r²SCAN gives tetragonal CaAu2Si2 (I4/mmm) a minimum over directions of the r2SCAN phonon-limited resistivity ρ at 300 K of 10.15 μΩ cm.
r²SCAN predicts that hexagonal YZnGe (P6_3/mmc) has a shear modulus G of 62 GPa and a Young's modulus E of 150 GPa.
AMSET without the carriers' screening of phonons (r2SCAN's bands fitted to HSE06's, with spin-orbit coupling) gives tetragonal BeCdSn2P4 (I-4) a Fröhlich scattering fraction for holes in the impurity-free crystal at 300 K of 92 %, an AMSET peak σS² along the most favorable axis divided by σS² along the least favorable axis at equal p-type doping and 300 K of 1.2, a maximum p-type power factor along the best axis at 300 K from AMSET of 17.8 μW/(cm K²), an AMSET electrical conductivity at 300 K for a hole concentration of 10¹⁹ cm⁻³ of 190 S/cm and an AMSET carrier mobility at a p-type doping level of 10¹⁹ cm⁻³ and T = 300 K of 119 cm²/Vs.
r2SCAN+rVV10 gives the tetragonal V5Ru2Os (116) surface (I4/mmm) an electron work function of 4.41 eV.